Calculated properties

TiN(100) (clean surface), reaction HfCl4 → HfCl3* + Cl* at a full inhibitor layer of bis(dimethylamino)dimethylsilane (bound by SiMe2(NMe2)2 → SiC4H12N* + C2H6N*; 1.1 per nm²), cell footprint 1.78 nm², gas pressure set to 10 Pa | transition-state theory on optB88-vdW//r2SCAN+rVV10 (remark: not checked against measurements; includes a rearrangement of the surface; its electronic state is in doubt; other bonds change too; with estimated vibrations) | lg(k_rev/s⁻¹), T = 250 °C: 9.6
bare Mo(110), reaction Mo(C6H6)2 → C12H11Mo* + H* (by C-H scission) at a full inhibitor layer of bis(dimethylamino)dimethylsilane (bound by SiMe2(NMe2)2 → SiC6H17N2* + ½ H2; 2.0 per nm²), less one molecule per cell,, 1.54 nm² cell, gas at 10 Pa | transition-state theory on rev-vdW-DF2//r2SCAN+rVV10 (remark: not checked against measurements; an unconfirmed saddle; its electronic state is in doubt; the inhibitors move aside, over an unknown barrier; with estimated vibrations) | lg(k_rev/s⁻¹), T = 250 °C: 12.3